trigonal tellurium by r2SCAN+rVV10 => nearest neighbours (Te–Te) 2.85 Å
CaLaPt₂ in Amm2, no. 38 by DFT (r2SCAN) => highest phonon energy 26 meV
PtVO₄ in I4₁md, no. 109, T = 600 K by DFT (r2SCAN) => lattice thermal conductivity 9.9 W/(m K), isotopically pure lattice thermal conductivity 9.9 W/(m K), lattice thermal conductivity in 100 nm grains 6.5 W/(m K), lattice thermal diffusivity 2.7 mm²/s, isochoric heat capacity 3.64 MJ/(m³ K), heat capacity weighted anharmonic linewidth percent of frequency 2.5
Sr₅In₂P₆ in Pbam, no. 55 by r2SCAN and r2SCAN+rVV10 => electronic permittivity 8.62, ionic permittivity 7.41, refractive index 2.94, birefringence 0.149, reflectance below the gap 0.242, electronic polarisability 58.4 Å³ per formula unit